| Formula | Functional | log10 p (cm^-3) | Thermal ionisation energy of the acceptor [eV] | Decimal logarithm of the solubility in atoms per cubic centimetre | Supersaturation (μ − μ<sub>sat</sub>) [eV] |
|---|---|---|---|---|---|
| MoSe<sub>2</sub> grown in a hydrogen ambient (10^−4 bar, 1100 °C, anion share 0.75) with Nb at a doping level of 10^20.7 cm⁻³ and given a post-growth anneal at 675 °C | VASP (PBEsol) | 20.70 | 0.0840 | 21.17 | -0.343 |